First-principles data

formula  system  method  remark  result
amorphous SiO2 with an OH coverage of 4.1 nm⁻²  etch step (*O)SiF3 + HF(g) + NH3(g) → *OH + NH3(g) + SiF4(g) (HF breaking the last Si-O back bond, with NH3 as the proton's relay; once the site has reacted with 1 HF), Si site, starting bonds (Å): F 1.56, F 1.57, F 1.57, O 1.59, cell 1.45 nm²  rev-vdW-DF2//r2SCAN+rVV10  not checked against measurements; one patch of a glass that a learned potential made; one site of one small amorphous model; the product is barely a minimum; the surface is metastable, as it has a lower form  energy change from the separated reactants to the products as adsorbed, desorption not included -1.05 eV
hydroxylated hexagonal La2O3(0001), with 10.0 OH per nm²  reaction O-H* + O-Zr(NMe2)3* → (O)2Zr(NMe2)2* + HNMe2 (later ligand exchange; following O-H* + Zr(NMe2)4 → O-Zr(NMe2)3* + HNMe2; the grafted Zr is bonded to one O and two OH of the surface), 1.20 nm² cell  RPBE//r2SCAN+rVV10  not checked against measurements  energy change of reaction, final state = separated products -0.95 eV; reaction energy, final state = products on the surface before desorption -0.64 eV; energy needed to release the adsorbed product into the gas phase -0.30 eV
the reaction N2H4* → 2 NH2* on Rh(111) precovered with 1.3 hfac per nm²  1.57 nm² cell, hfac: hexafluoroacetylacetonate  optB88-vdW//rev-vdW-DF2  not checked against measurements  reaction energy E_rxn, non-interacting separate adsorbates -1.16 eV
the reaction Ir(C2H4)(Cp)* → Ir(C2H4)* + (Cp)* on Ir(100)  -  optB88-vdW//rev-vdW-DF2  this method puts whole depositions too far uphill; an adsorbate's ring lies on the surface, and has nearly left its metal  reaction energy E_rxn, non-interacting separate adsorbates -0.72 eV
reaction Al(N(CH3)2)(C2H5)* → Al(N(CH3)2)* + C2H5* on Al-terminated D023-ZrAl3(110)  -  RPBE//rev-vdW-DF2  this method puts whole depositions too far uphill  reaction energy E_rxn, non-interacting separate adsorbates 0.52 eV
the reaction MoOBr* → MoBr* + O* on Si-terminated Mo3Si(110) precovered with 17.7 Si per nm²  1.35 nm² cell  rev-vdW-DF2  this method puts whole depositions too far uphill; the surface itself rearranges; an adsorbed state may be short-lived; the search may have missed a lower arrangement of the layer  reaction energy E_rxn, non-interacting separate adsorbates -0.92 eV
reaction TiCpCl3* → TiCl3* + (Cp)* on Si/Ti-terminated Ti5Si3(0001)  -  rev-vdW-DF2  this method puts whole depositions too far uphill; the program warned about an electronic state  reaction energy E_rxn, non-interacting separate adsorbates -1.88 eV
amorphous hydrogenated silicon-rich nitride (SiN:H) with 13 atomic percent hydrogen (simulation cell Si52N56H16)  reaction Si-H + HCl → Si-Cl + H2 of one molecule with one Si-H bond, mean value for 3 representative bonds  r2SCAN+rVV10  this method missed its lab check on reaction energies; the glass is a bond-switching model; many such bonds gave no path  energy of reaction (referenced to the free gas and pristine glass, with the byproduct desorbed to the gas phase, negative when favorable) -0.48 eV